DFT results

DFT-HSE06 predicts that Ca3Pd2As4 (C2/m) has a calculated energy band gap of 0.00 eV.

PET-OMat-S (machine-learned potential) gives P substituting for Sb in BaLaPd2Sb2 (P-3m1) (1 in 8) an energy of substitution of -0.15 eV.